With one-shot HSE06 on r2SCAN+rVV10 orbitals and geometries, we obtain for a free-standing (101) film of 6 cation layers cut from tetragonal (P42/nmc) HfO2 (indexed on a 3.6 × 3.6 × 5.2 Å cell, bare, doped with 2 Sc for Hf and 1 O vacancy per 45 Å² cell, dopants in the middle layers) (remark: not checked against measurements; includes the doped film's leaving its phase) a solution energy (taking up bixbyite Sc2O3 and giving off monoclinic HfO2) of -0.377 eV per Sc.